{"formula": "Na2Li2IrO4", "sg": "No. 12", "xc": "optB88-vdW", "calculated VBM–CBM gap [eV]": 0.00}
{"formula": "SiO2", "sg": "No. 141", "case": "ε_[100] = -1%, uniaxial", "xc": "DD-RSH-CAM", "calculated VBM–CBM gap [eV]": 11.81, "experiment": "unstrained SiO2 (amorphous, fused silica): band gap 9.0 eV (298 K)"}
{"formula": "YSc2Al2N5", "sg": "No. 12", "case": "+1% biaxial strain in (001), no Poisson relaxation", "xc": "LDA", "calculated VBM–CBM gap [eV]": 0.68}
{"formula": "M'-LuTaO4", "sg": "P2/c", "xc": "RS-DDH", "calculated VBM–CBM gap [eV]": 6.08}
{"formula": "LaNa2BiS4", "sg": "No. 2", "case": "ε_[001] = -3%, uniaxial", "xc": "HSE06", "calculated VBM–CBM gap [eV]": 3.12}
{"formula": "PtAg3", "sg": "No. 194", "case": "initial space group P63/mmc", "xc": "HSE12+SOC", "calculated VBM–CBM gap [eV]": 0.00}
{"formula": "Fe7Co", "sg": "No. 139", "xc": "HSE06", "calculated VBM–CBM gap [eV]": 0.00}
{"formula": "C4H9Cl2F3O3PTeSb", "sg": "P21/c", "xc": "vdW-DF-cx", "calculated VBM–CBM gap [eV]": 2.34}
{"formula": "Na2ZnSiTe4", "sg": "No. 82", "xc": "PBEsol", "calculated VBM–CBM gap [eV]": 1.51}
{"formula": "Sr4As2O", "sg": "No. 107", "xc": "HSE06", "calculated VBM–CBM gap [eV]": 1.82}
{"formula": "In2B3AsSb4", "sg": "No. 160", "xc": "HISS+SOC", "calculated VBM–CBM gap [eV]": 0.00}
{"formula": "MoRu5", "sg": "No. 65", "case": "at 3 GPa", "xc": "r²SCAN", "calculated VBM–CBM gap [eV]": 0.00}
{"formula": "GaSnO3", "sg": "P-31m", "xc": "DD-r²SCANH", "calculated VBM–CBM gap [eV]": 3.74}
{"formula": "In2GaBNP3", "sg": "No. 1", "xc": "HSE06", "calculated VBM–CBM gap [eV]": 0.78}
{"formula": "Heusler NbCo2Al", "sg": "Fm-3m", "case": "-0.5% uniaxial strain along [001]", "xc": "vdW-DF2", "calculated VBM–CBM gap [eV]": 0.00}
{"formula": "CrB-type MnB", "case": "biaxially strained by +0.8% in the (010) plane", "xc": "HSE06", "calculated VBM–CBM gap [eV]": 0.00, "experiment": "unstrained MnB (Pnma): band gap 0 eV (a metal, no gap)"}
{"formula": "LaPtAu2", "sg": "No. 15", "case": "ε_[100] = +2.4%, uniaxial", "xc": "PBEsol", "calculated VBM–CBM gap [eV]": 0.00}
{"formula": "Fe6BSi2", "sg": "No. 189", "xc": "AM05", "calculated VBM–CBM gap [eV]": 0.00}
{"formula": "Cs2MgSnSe4", "sg": "No. 121", "xc": "HSE06", "calculated VBM–CBM gap [eV]": 2.93}
{"formula": "Ba5N4", "sg": "No. 64", "xc": "HSE06", "calculated VBM–CBM gap [eV]": 0.99}
{"formula": "CS2", "sg": "Cmce", "case": "-0.8% biaxial strain in the (001) plane", "xc": "CAM-B3LYP", "calculated VBM–CBM gap [eV]": 7.07}
{"formula": "Au2Ag6Bi", "sg": "No. 71", "case": "sheared by +2.25% between the [100] and [001] axes", "xc": "PBEsol", "calculated VBM–CBM gap [eV]": 0.00}
{"formula": "BaLa2FeS5", "sg": "No. 140", "case": "nonmagnetic calculation", "xc": "revM06", "calculated VBM–CBM gap [eV]": 3.18}
{"formula": "MgCN2", "sg": "No. 166", "case": "ε_[0001] = -1%, uniaxial", "xc": "HSE06", "calculated VBM–CBM gap [eV]": 5.25}
{"formula": "HfPt2Se3Te3", "sg": "No. 8", "xc": "HSE06", "calculated VBM–CBM gap [eV]": 0.51}
{"formula": "Zr2Ni2Cu", "sg": "No. 15", "xc": "HISS", "calculated VBM–CBM gap [eV]": 0.00}
{"formula": "Zr3Pt2NiSi3", "sg": "No. 156", "xc": "WC", "calculated VBM–CBM gap [eV]": 0.92}
{"formula": "Y2SO6", "sg": "No. 121", "xc": "HSE06", "calculated VBM–CBM gap [eV]": 7.08}
{"formula": "Hg3Zn3Se4Te2", "sg": "No. 156", "xc": "M08-SO", "calculated VBM–CBM gap [eV]": 1.43}
{"formula": "Ge6SiC", "sg": "P3m1", "case": "-3.6% biaxial strain in the (0001) plane", "xc": "GFN1-xTB (tight binding)", "calculated VBM–CBM gap [eV]": 0.00}
{"formula": "La4RhAg2In", "sg": "No. 166", "case": "biaxially strained by +3% in the (0001) plane", "xc": "OFR2", "calculated VBM–CBM gap [eV]": 0.00}
{"formula": "C28H26N4S4", "sg": "No. 2", "case": "at 1.5 GPa", "xc": "LDA", "remark": "doubtful: the cell isn't fully relaxed", "calculated VBM–CBM gap [eV]": 0.62}